r2SCAN predicts that V3Mo3Al2C4 (P3m1) has a calculated band gap of 0.0 eV.
r2SCAN gives Fr2AgBiBr2Cl4 (I4/mmm) a calculated band gap of 1.9 eV.
TASK gives AgAlS2 (R-3m) (+2% biaxial strain in (0001), no Poisson relaxation) a calculated band gap of 3.1 eV. In the lab, unstrained AgAlS2 (chalcopyrite, I-42d) shows a band gap of 3.13 eV.
HSE12s predicts that Tl2SrSnTe4 (I-42m) has a calculated band gap of 1.0 eV.
HISS+SOC predicts that Y2ZnGeO6 (R3) has a calculated band gap of 6.5 eV.
HSE06 predicts that FeCoB (Ima2) has a calculated band gap of 0.0 eV.
PBEsol+SOC gives In7Sn2 (P-31m) a calculated band gap of 0.0 eV.
optB86b-vdW predicts that Co4P4SeS3 (R3) (+1.2% (10-10) biaxial strain) has a calculated band gap of 0.9 eV.
LDA predicts that SrAlGaB2O7 (R3) (+3% biaxial strain in (0001), no Poisson relaxation) has a calculated band gap of 4.0 eV.
optB86b-vdW gives Zr2RuIn (P4/mmm) a calculated band gap of 0.0 eV.
AM05 gives Y4HfZrN6 (C2/m) (-1.2% (001) biaxial strain) a calculated band gap of 0.0 eV.
HSE06 predicts that Pd2RhAl (P4/mmm) has a calculated band gap of 0.0 eV.
HSE12 gives TiPdSn (P63/mmc) a calculated band gap of 0.0 eV.
evGW0@r2SCAN gives CsBiS2 (R3m) a calculated band gap of 2.1 eV. In the lab, CsBiS2 (γ) shows a band gap of 1.1 eV.
HISS gives K2Li4PSb (Pmm2) a calculated band gap of 1.6 eV.
HSE06 gives SnSb2Te4 (R-3m) (-1% strain applied along the [1-100] axis) a calculated band gap of 0.5 eV.